DFT results

crystal & symmetry & system & functional & minimum Cl-C distance [Å] & minimum Cl-Ta distance [Å] & off-center displacement of Cl from the vacancy at the nearest ideal C site [Å] \\
\hline
TaC (tantalum(IV) carbide) & Fm$\bar{3}$m & interstitial Cl atom (Cl$_\text{i}$), most stable site, Cl takes a site of C and pushes that atom out, Cl next to 6 C and 6 Ta, host C displaced off the lattice sites & r2SCAN meta-GGA & 2.41 & 2.43 & 0.15 \\